Calculations on orthorhombic BiReO4 (space group Cmcm, No. 63) (after r2SCAN structural relaxation, unit cell with a < c < b) with LAK + Boltzmann transport with a constant mean free path (remark: not checked against measurements) yield a transverse orbital magnetoresistance Δρ/ρ (averaged over three axes, with field times mean free path at 100 T nm) of 0.73 %, a transverse orbital magnetoresistance Δρ/ρ (averaged over three axes, with field times mean free path at 1000 T nm) of 27 %, a longitudinal orbital magnetoresistance Δρ/ρ (averaged over three axes, with field times mean free path at 100 T nm) of 0.68 % and a longitudinal orbital magnetoresistance Δρ/ρ (averaged over three axes, with field times mean free path at 1000 T nm) of 11 %.
Calculations on YPdPb (space group P-62m) (r2SCAN structure) with HSE06 + Boltzmann transport with a constant mean free path (remark: not checked against measurements) yield a transverse orbital magnetoresistance Δρ/ρ (averaged over three axes, with field times mean free path at 100 T nm) of 1.5 %, a transverse orbital magnetoresistance Δρ/ρ (averaged over three axes, with field times mean free path at 1000 T nm) of 44 %, a longitudinal orbital magnetoresistance Δρ/ρ (averaged over three axes, with field times mean free path at 100 T nm) of 0.56 % and a longitudinal orbital magnetoresistance Δρ/ρ (averaged over three axes, with field times mean free path at 1000 T nm) of 16 %.
With HSE06 + Boltzmann transport with a constant mean free path, we obtain for C14 Laves phase Na2Ba (space group P63/mmc, No. 194) (after r2SCAN structural relaxation) (remark: not checked against measurements; a lower, magnetic state may exist) a transverse orbital magnetoresistance Δρ/ρ (averaged over three axes, with field times mean free path at 100 T nm) of 5.6 %, a transverse orbital magnetoresistance Δρ/ρ (averaged over three axes, with field times mean free path at 1000 T nm) of 110 %, a longitudinal orbital magnetoresistance Δρ/ρ (averaged over three axes, with field times mean free path at 100 T nm) of 2.3 % and a longitudinal orbital magnetoresistance Δρ/ρ (averaged over three axes, with field times mean free path at 1000 T nm) of 24 %.
With r2SCAN + spin-orbit coupling + Boltzmann transport with a constant mean free path, we obtain for hexagonal Zr5Sb3Se (space group P63/mcm, No. 193) (after r2SCAN structural relaxation) (remark: not checked against measurements) a transverse orbital magnetoresistance Δρ/ρ (averaged over three axes, with field times mean free path at 100 T nm) of 4.8 %, a transverse orbital magnetoresistance Δρ/ρ (averaged over three axes, with field times mean free path at 1000 T nm) of 95 %, a longitudinal orbital magnetoresistance Δρ/ρ (averaged over three axes, with field times mean free path at 100 T nm) of 2.1 % and a longitudinal orbital magnetoresistance Δρ/ρ (averaged over three axes, with field times mean free path at 1000 T nm) of 29 %.
Calculations on tetragonal silver monoxide (space group P42/mmc, No. 131) (after r2SCAN structural relaxation) with LAK + Boltzmann transport with a constant mean free path (remark: not checked against measurements) yield a transverse orbital magnetoresistance Δρ/ρ (averaged over three axes, with field times mean free path at 100 T nm) of 0.72 %, a transverse orbital magnetoresistance Δρ/ρ (averaged over three axes, with field times mean free path at 1000 T nm) of 24 %, a longitudinal orbital magnetoresistance Δρ/ρ (averaged over three axes, with field times mean free path at 100 T nm) of 0.23 % and a longitudinal orbital magnetoresistance Δρ/ρ (averaged over three axes, with field times mean free path at 1000 T nm) of 7.7 %.
Calculations on aurostibite (gold diantimonide) (after r2SCAN structural relaxation) with r2SCAN + spin-orbit coupling + Boltzmann transport with a constant mean free path (remark: not checked against measurements) yield a transverse orbital magnetoresistance Δρ/ρ (averaged over three axes, with field times mean free path at 100 T nm) of 3.8 %, a transverse orbital magnetoresistance Δρ/ρ (averaged over three axes, with field times mean free path at 1000 T nm) of 48 %, a longitudinal orbital magnetoresistance Δρ/ρ (averaged over three axes, with field times mean free path at 100 T nm) of 0.83 % and a longitudinal orbital magnetoresistance Δρ/ρ (averaged over three axes, with field times mean free path at 1000 T nm) of 9.6 %.
With HSE06 + Boltzmann transport with a constant mean free path, we obtain for BaPdGe3 (space group I4mm) (r2SCAN structure) (remark: not checked against measurements) a transverse orbital magnetoresistance Δρ/ρ (averaged over three axes, with field times mean free path at 100 T nm) of 1.5 %, a transverse orbital magnetoresistance Δρ/ρ (averaged over three axes, with field times mean free path at 1000 T nm) of 43 %, a longitudinal orbital magnetoresistance Δρ/ρ (averaged over three axes, with field times mean free path at 100 T nm) of 0.73 % and a longitudinal orbital magnetoresistance Δρ/ρ (averaged over three axes, with field times mean free path at 1000 T nm) of 15 %.
Calculations on tetragonal CaAu4Cd2 (space group I4/mmm, No. 139) (after r2SCAN structural relaxation) with HSE06 + Boltzmann transport with a constant mean free path (remark: not checked against measurements) yield a transverse orbital magnetoresistance Δρ/ρ (averaged over three axes, with field times mean free path at 100 T nm) of 3.8 %, a transverse orbital magnetoresistance Δρ/ρ (averaged over three axes, with field times mean free path at 1000 T nm) of 70 %, a longitudinal orbital magnetoresistance Δρ/ρ (averaged over three axes, with field times mean free path at 100 T nm) of 2.5 % and a longitudinal orbital magnetoresistance Δρ/ρ (averaged over three axes, with field times mean free path at 1000 T nm) of 30 %.
Calculations on tetragonal YCu2Sn2 (space group P4/nmm, No. 129) (after r2SCAN structural relaxation) with PBEsol + Boltzmann transport with a constant mean free path (remark: not checked against measurements) yield a transverse orbital magnetoresistance Δρ/ρ (averaged over three axes, with field times mean free path at 100 T nm) of 4.6 %, a transverse orbital magnetoresistance Δρ/ρ (averaged over three axes, with field times mean free path at 1000 T nm) of 75 %, a longitudinal orbital magnetoresistance Δρ/ρ (averaged over three axes, with field times mean free path at 100 T nm) of 2.9 % and a longitudinal orbital magnetoresistance Δρ/ρ (averaged over three axes, with field times mean free path at 1000 T nm) of 33 %.
Calculations on orthorhombic YNiGe2 (space group Cmcm, No. 63) (after r2SCAN structural relaxation, unit cell with a < c < b) with PBEsol + Boltzmann transport with a constant mean free path (remark: not checked against measurements) yield a transverse orbital magnetoresistance Δρ/ρ (averaged over three axes, with field times mean free path at 100 T nm) of 2.4 %, a transverse orbital magnetoresistance Δρ/ρ (averaged over three axes, with field times mean free path at 1000 T nm) of 50 %, a longitudinal orbital magnetoresistance Δρ/ρ (averaged over three axes, with field times mean free path at 100 T nm) of 0.93 % and a longitudinal orbital magnetoresistance Δρ/ρ (averaged over three axes, with field times mean free path at 1000 T nm) of 17 %.
Calculations on β-palladium monohydride (after r2SCAN structural relaxation) with r2SCAN + spin-orbit coupling + Boltzmann transport with a constant mean free path (remark: not checked against measurements; the lattice has imaginary phonons at 295 K in one or more functionals) yield a transverse orbital magnetoresistance Δρ/ρ (averaged over three axes, with field times mean free path at 100 T nm) of 0.036 %, a transverse orbital magnetoresistance Δρ/ρ (averaged over three axes, with field times mean free path at 1000 T nm) of 2.9 %, a longitudinal orbital magnetoresistance Δρ/ρ (averaged over three axes, with field times mean free path at 100 T nm) of 0.091 % and a longitudinal orbital magnetoresistance Δρ/ρ (averaged over three axes, with field times mean free path at 1000 T nm) of 8.1 %.
Calculations on trigonal K2Hg7 (space group P-3m1, No. 164) (after r2SCAN structural relaxation) with PBEsol + Boltzmann transport with a constant mean free path (remark: not checked against measurements) yield a transverse orbital magnetoresistance Δρ/ρ (averaged over three axes, with field times mean free path at 100 T nm) of 3.1 %, a transverse orbital magnetoresistance Δρ/ρ (averaged over three axes, with field times mean free path at 1000 T nm) of 68 %, a longitudinal orbital magnetoresistance Δρ/ρ (averaged over three axes, with field times mean free path at 100 T nm) of 1.3 % and a longitudinal orbital magnetoresistance Δρ/ρ (averaged over three axes, with field times mean free path at 1000 T nm) of 21 %.
With r2SCAN + Boltzmann transport with a constant mean free path, we obtain for tetragonal SrSnP (space group P4/nmm, No. 129) (after r2SCAN structural relaxation) (remark: not checked against measurements; without dispersion, so weakly bound layers or chains may lie too far apart) a transverse orbital magnetoresistance Δρ/ρ (averaged over three axes, with field times mean free path at 100 T nm) of 0.62 %, a transverse orbital magnetoresistance Δρ/ρ (averaged over three axes, with field times mean free path at 1000 T nm) of 19 %, a longitudinal orbital magnetoresistance Δρ/ρ (averaged over three axes, with field times mean free path at 100 T nm) of 0.14 % and a longitudinal orbital magnetoresistance Δρ/ρ (averaged over three axes, with field times mean free path at 1000 T nm) of 3.7 %.
With HSE06 + Boltzmann transport with a constant mean free path, we obtain for hexagonal LuPtP (space group P-6m2, No. 187) (after r2SCAN structural relaxation) (remark: not checked against measurements; the lattice has imaginary phonons at 295 K in one or more functionals) a transverse orbital magnetoresistance Δρ/ρ (averaged over three axes, with field times mean free path at 100 T nm) of 0.24 %, a transverse orbital magnetoresistance Δρ/ρ (averaged over three axes, with field times mean free path at 1000 T nm) of 12 %, a longitudinal orbital magnetoresistance Δρ/ρ (averaged over three axes, with field times mean free path at 100 T nm) of 0.036 % and a longitudinal orbital magnetoresistance Δρ/ρ (averaged over three axes, with field times mean free path at 1000 T nm) of 2.1 %.
With r2SCAN + Boltzmann transport with a constant mean free path, we obtain for L12 CuAu3 (after r2SCAN structural relaxation) (remark: not checked against measurements) a transverse orbital magnetoresistance Δρ/ρ (averaged over three axes, with field times mean free path at 100 T nm) of 3.0 %, a transverse orbital magnetoresistance Δρ/ρ (averaged over three axes, with field times mean free path at 1000 T nm) of 56 %, a longitudinal orbital magnetoresistance Δρ/ρ (averaged over three axes, with field times mean free path at 100 T nm) of 0.73 % and a longitudinal orbital magnetoresistance Δρ/ρ (averaged over three axes, with field times mean free path at 1000 T nm) of 14 %.
Calculations on CaBe2Ge2-type LaIr2Si2 (after r2SCAN structural relaxation) with r2SCAN + Boltzmann transport with a constant mean free path (remark: not checked against measurements) yield a transverse orbital magnetoresistance Δρ/ρ (averaged over three axes, with field times mean free path at 100 T nm) of 0.59 %, a transverse orbital magnetoresistance Δρ/ρ (averaged over three axes, with field times mean free path at 1000 T nm) of 22 %, a longitudinal orbital magnetoresistance Δρ/ρ (averaged over three axes, with field times mean free path at 100 T nm) of 0.18 % and a longitudinal orbital magnetoresistance Δρ/ρ (averaged over three axes, with field times mean free path at 1000 T nm) of 3.8 %.